Within r²SCAN, Mg6InAl in P4/mmm is found to have an enthalpy of formation of -0.05 eV/atom.

TaWMo3 in I4mm was studied in optB88-vdW, where its density of states within about 0.2 eV of the Fermi energy equals 0.411 states/eV per atom.